Calculated properties

With r2SCAN+U, we obtain for Mn3B7O13Br in F-43c an energy separation to the next valence band of the same spin of 0.00 eV.